Calculated properties

r²SCAN+SOC run on BeSnSb₂ (I-42d), holes (remark: The undoped crystal's own electrons and holes change the coefficient by 10 μV/K or more up to 10¹⁹ per cm³ at 300 K, up to 10¹⁹ at 600 K and up to 10²⁰ at 900 K, and the second set's often at heavier doping and lower temperature too. Those values hang on the gap, and on giving electrons and holes the same relaxation time. r2SCAN usually makes a gap too narrow. HSE06 gives these bands a gap of 0.37 eV) finished: maximum power factor per unit relaxation time (PF/τ) for Seebeck magnitudes ≥ 100 μV/K at 600 K = 14 ×10¹⁰ W/(m K² s), maximum power factor per unit relaxation time (PF/τ) for Seebeck magnitudes ≥ 100 μV/K at 900 K = 30 ×10¹⁰ W/(m K² s)
r2SCAN run on ordered Hf₀.₅Ti₀.₅O₂ (P1) finished: highest longitudinal-optic (LO) polar mode frequency = 810 cm-1
r2SCAN run on Y₂RuO₆ (P2₁/c) finished: mean Y on-site force constant = 181 N/m, mean Ru on-site force constant = 613 N/m, mean O on-site force constant = 190 N/m
r2SCAN run on KAuO (I4/mmm), at 300 K finished: wavenumber below which vibrational modes carry 50% of the heat current = 27 cm-1, wavenumber below which vibrational modes carry 90% of the heat current = 77 cm-1